Calculated properties

Calculations on a Si dangling bond (backed by three C) near the interface of SiO2 on the polar faces of 4H-SiC (model 3) (0.6 Å into the 4H-SiC from interface 1, the Si face, (0001), of 4H-SiC against SiO2, total charge 0, reaction: Si• + H2O → Si-OH + H) with r²SCAN+rVV10 (remark: one path at one site in one model; the released atom ends up bonded, not free; not checked against measurements) yield an initial-state energy, E$_{IS}$, with the lone neutral dangling bond and H$_{2}$O in the gas phase as the energy zero of -0.42 eV and a relative energy of the final state (zero: separated neutral dangling bond and H$_{2}$O gas molecule) of -2.81 eV.